Simulation summary

[LAK on r2SCAN geometries] amorphous InGaZnO4 of low density (5.24 g/cm³), O atom (bonded to 1 Ga and 3 Zn; 3.22 Å from the defect) at an O vacancy holding one H (charge -1; as H on metal; the missing O was bonded to 1 Ga and 2 Zn; nearest metals Zn at 1.3 Å, Zn at 1.6 Å, Ga at 1.7 Å, In at 3.1 Å and Zn at 3.5 Å) (remark: such values missed their lab check; a learned potential made the glass; metals trap two of the electrons, and in HSE06 such forms are almost never as stable as charge +1; the sign means little, as η is near 1): nuclear quadrupole coupling constant C_Q of ¹⁷O = -1.88 MHz
[LAK on r2SCAN geometries] amorphous 2:1:1 indium-gallium-zinc oxide, O atom (bonded to 1 In and 2 Ga; 3.57 Å from the defect) at an O vacancy holding two H (charge 0; as two H on metals; the missing O was bonded to 1 In, 1 Ga and 2 Zn; nearest metals In at 1.9 Å, Ga at 2.0 Å, Zn at 2.1 Å, Zn at 2.2 Å and Zn at 3.6 Å) (remark: such values missed their lab check; a learned potential made the glass; the sign means little, as η is near 1): nuclear quadrupole coupling constant C_Q of ¹⁷O = -4.17 MHz
[HSE06 on r2SCAN geometries] amorphous indium zinc oxide with an atomic In:Zn ratio of 2:1, O atom (bonded to 3 In; 1.85 Å from the defect) at interstitial H (charge +1; as a hydroxyl; nearest metals In at 2.6 Å, Zn at 2.6 Å, In at 2.7 Å, In at 3.1 Å and In at 3.2 Å) (remark: such values missed their lab check; a learned potential made the glass; includes a lasting rearrangement of the glass): nuclear quadrupole coupling constant C_Q of ¹⁷O = 4.29 MHz
[r2SCAN with semicore states] amorphous 10:1:1 indium-gallium-zinc oxide, O atom (bonded to 3 In and 1 Ga at 2.00 to 2.39 Å), defect-free quenched configuration #1 (remark: such values missed their lab check; a learned potential made the glass): nuclear quadrupole coupling constant C_Q of ¹⁷O = -1.52 MHz